DFT-r2SCAN gives AuFeY2C in P4/mmm an electric field gradient V_zz at Au of 2.11 ×10²¹ V/m² and a η of the EFG at Au of 0.00.

DFT-r2SCAN predicts that Ga3Ir2Sc in Cmcm has an electric field gradient V_zz at Ir of -16.7 ×10²¹ V/m² and a η of the EFG at Ir of 0.57.

DFT-r2SCAN predicts that AuPd3Ca in Imma has an electric field gradient V_zz at Au of -27.7 ×10²¹ V/m² and a η of the EFG at Au of 0.24.

r²SCAN+rVV10 gives HgTl2I8 in C2/m an electric field gradient V_zz at Hg of 13.1 ×10²¹ V/m², a η of the EFG at Hg of 0.03, an absolute value of the nuclear quadrupole coupling constant of mercury of 123 MHz and a highest Hg NQR frequency of 61.4 MHz.

r²SCAN+rVV10 predicts that HgAg2I4 in I-4 has an electric field gradient V_zz at Hg of -2.13 ×10²¹ V/m², a η of the EFG at Hg of 0.00, an absolute value of the nuclear quadrupole coupling constant of mercury of 20.0 MHz and a highest Hg NQR frequency of 9.98 MHz.

DFT-r2SCAN predicts that Ba2Pt2In3 in C2/m has an electric field gradient V_zz at Pt of 18.9 ×10²¹ V/m² and a η of the EFG at Pt of 0.08.

DFT-r2SCAN gives Os2Ba6ON6 in R-3 an electric field gradient V_zz at Os of 37.8 ×10²¹ V/m² and a η of the EFG at Os of 0.09.

r²SCAN+rVV10 predicts that AuRb4OI in Cmcm has an electric field gradient V_zz at Au of -1.05 ×10²¹ V/m², a η of the EFG at Au of 0.87, an absolute value of the nuclear quadrupole coupling constant of gold of 13.9 MHz and a highest Au NQR frequency of 7.77 MHz.

DFT-r2SCAN gives La2Rh3AuSn4 in P-4m2 an electric field gradient V_zz at Au of 4.05 ×10²¹ V/m² and a η of the EFG at Au of 0.00.

DFT-r2SCAN gives Pt2Ru2Ni in I4/mmm an electric field gradient V_zz at Pt of 7.44 ×10²¹ V/m² and a η of the EFG at Pt of 0.00.

DFT-r2SCAN gives AlAuNd in Pnma an electric field gradient V_zz at Au of 8.13 ×10²¹ V/m², a η of the EFG at Au of 0.98, an absolute value of the nuclear quadrupole coupling constant of gold of 108 MHz and a highest Au NQR frequency of 61.8 MHz.

DFT-r2SCAN predicts that AuBa3 in Pnma has an electric field gradient V_zz at Au of 20.1 ×10²¹ V/m², a η of the EFG at Au of 0.20, an absolute value of the nuclear quadrupole coupling constant of gold of 265 MHz and a highest Au NQR frequency of 133 MHz.

DFT-r2SCAN predicts that AuLaGe3 in Cmcm has an electric field gradient V_zz at Au of -7.08 ×10²¹ V/m² and a η of the EFG at Au of 0.03.

DFT-r2SCAN gives Ni2PdPt2 in C2/m an electric field gradient V_zz at Pt of -1.61 ×10²¹ V/m² and a η of the EFG at Pt of 0.51.

DFT-r2SCAN predicts that IrRhSrP2 in I-4m2 has an electric field gradient V_zz at Ir of 1.68 ×10²¹ V/m², a η of the EFG at Ir of 0.00, an absolute value of the nuclear quadrupole coupling constant of iridium of 33.1 MHz and a highest Ir NQR frequency of 16.6 MHz.

r²SCAN+rVV10 predicts that HgNaBr3 in P-1 has an electric field gradient V_zz at Hg of -31.5 ×10²¹ V/m² and a η of the EFG at Hg of 0.49.

DFT-r2SCAN predicts that PtZrHf in P4/mmm has an electric field gradient V_zz at Hf of 11.9 ×10²¹ V/m², an absolute value of the nuclear quadrupole coupling constant of hafnium of 966 MHz and a highest Hf NQR frequency of 207 MHz.

DFT-r2SCAN predicts that AuPt2Pd3 in P4/mmm has an electric field gradient V_zz at Pt of -1.61 ×10²¹ V/m², a η of the EFG at Pt of 0.00, an electric field gradient V_zz at Au of 1.65 ×10²¹ V/m², a η of the EFG at Au of 0.00, an absolute value of the nuclear quadrupole coupling constant of gold of 21.8 MHz and a highest Au NQR frequency of 10.9 MHz.

DFT-r2SCAN predicts that BiIrO4 in C2/c has an electric field gradient V_zz at Ir of 16.8 ×10²¹ V/m² and a η of the EFG at Ir of 0.58.

r²SCAN+rVV10 gives IrInCl6 in C2 an electric field gradient V_zz at Ir of -1.03 ×10²¹ V/m² and a η of the EFG at Ir of 0.27.

DFT-r2SCAN gives Pt3RhCo2 in Cmmm an electric field gradient V_zz at Rh of -0.77 ×10²¹ V/m² and a η of the EFG at Rh of 0.77.

DFT-r2SCAN predicts that HgCu2GeSe2S2 in C2 has an electric field gradient V_zz at Hg of 9.89 ×10²¹ V/m² and a η of the EFG at Hg of 0.07.

DFT-r2SCAN predicts that IrNiHf4 in I422 has an electric field gradient V_zz at Hf of -19.7 ×10²¹ V/m², an absolute value of the nuclear quadrupole coupling constant of hafnium of 1605 MHz, a highest Hf NQR frequency of 309 MHz and an electric field gradient V_zz at Ir of -11.8 ×10²¹ V/m².

DFT-r2SCAN gives AlGaRh4Co2 in P4/mmm an electric field gradient V_zz at Al of -0.09 ×10²¹ V/m², a η of the EFG at Al of 0.00, an absolute value of the nuclear quadrupole coupling constant of aluminum of 0.305 MHz and a highest Al NQR frequency of 0.091 MHz.

DFT-r2SCAN gives PtPdY3 in P-1 an electric field gradient V_zz at Pt of 15.4 ×10²¹ V/m² and a η of the EFG at Pt of 0.76.

DFT-r2SCAN gives Ir5Nb4Ta in P4/mmm an electric field gradient V_zz at Ta of 0.57 ×10²¹ V/m², an absolute value of the nuclear quadrupole coupling constant of tantalum of 43.7 MHz and a highest Ta NQR frequency of 9.37 MHz.

DFT-r2SCAN predicts that InAuBa in P-6m2 has an electric field gradient V_zz at Au of 36.4 ×10²¹ V/m² and a η of the EFG at Au of 0.00.

DFT-r2SCAN predicts that Pt2Pd10La in Fmmm has an electric field gradient V_zz at Pt of 5.19 ×10²¹ V/m² and a η of the EFG at Pt of 0.35.

DFT-r2SCAN gives Au2CuZr in Pmmn an electric field gradient V_zz at Au of 8.97 ×10²¹ V/m², a η of the EFG at Au of 0.22, an absolute value of the nuclear quadrupole coupling constant of gold of 119 MHz and a highest Au NQR frequency of 59.8 MHz.

DFT-r2SCAN gives RhIrAsO6 in P-31c an electric field gradient V_zz at Rh of -0.38 ×10²¹ V/m², an electric field gradient V_zz at Ir of 12.7 ×10²¹ V/m², a η of the EFG at Ir of 0.00, an absolute value of the nuclear quadrupole coupling constant of iridium of 250 MHz and a highest Ir NQR frequency of 125 MHz.

DFT-r2SCAN predicts that Au2Pt2Y5 in Cmce has an electric field gradient V_zz at Pt of -14.6 ×10²¹ V/m², a η of the EFG at Pt of 1, an electric field gradient V_zz at Au of -16.5 ×10²¹ V/m², a η of the EFG at Au of 0.22, an absolute value of the nuclear quadrupole coupling constant of gold of 218 MHz and a highest Au NQR frequency of 110 MHz.

DFT-r2SCAN gives Pt2RhCr in I4/mmm an electric field gradient V_zz at Pt of 3.47 ×10²¹ V/m² and a η of the EFG at Pt of 0.00.